Calculated properties

[r2SCAN+SOC] HfTiW14 (space group Cmmm), neutral W vacancy (site 5 of 6), 32-atom cell, from the pure elements (remark: doubtful: it includes the strain energy of another functional's geometry): defect formation energy = 4.77 eV
[r2SCAN-L] Mo₆BaTe₈ (space group R3̄), neutral point defect Cᵢ, vs. pure elements, 30 atoms/cell (remark: doubtful: it includes the strain energy of another functional's geometry): defect formation energy = 2.58 eV
[rev-vdW-DF2] HfSc₃Mg₂ (space group P4/mmm), neutral point defect Va_Hf, vs. pure elements, 24 atoms/cell (remark: doubtful: it includes the strain energy of another functional's geometry): defect formation energy = 2.67 eV
[GGA-PBEsol] SnGe₅Se₅Te (space group P3m1), neutral point defect Va_Sn, vs. pure elements, 48 atoms/cell: defect formation energy = 0.71 eV